Calculated properties

According to RPBE, hexagonal AlN (aluminum nitride) (space group P63mc, no. 186) (wurtzite phase, under pure shear stress on the (10-10) plane in the [-12-10] direction) has a true shear stress (at 1.4% shear strain) of 1.70 GPa, a true shear stress (at 3.5% shear strain) of 4.22 GPa, a true shear stress (at 7% shear strain) of 8.22 GPa, a true shear stress (at 10.5% shear strain) of 11.7 GPa, a true shear stress (at 14% shear strain) of 14.5 GPa and a true shear stress (at 17.5% shear strain) of 16.6 GPa.
According to PBEsol, an ordered alloy with boron at a site fraction x = 1/16 on the silicon sublattice of Si (silicon) (space group Fd-3m, no. 227) (electrically neutral F-43m cell of Si15B, shear loading along [11-2] on (111), fully relaxed apart from the imposed shear) has a true shear stress (at 35% shear strain) of 6.52 GPa.
At the RPBE level, cubic InP (indium phosphide) (space group F-43m, no. 216) (shear plane (001), shear direction [100], remaining stresses zero) shows a true shear stress (at 21% shear strain) of 7.82 GPa, a true shear stress (at 24.5% shear strain) of 8.76 GPa, a true shear stress (at 28% shear strain) of 9.43 GPa and a true shear stress (at 31.5% shear strain) of 9.14 GPa.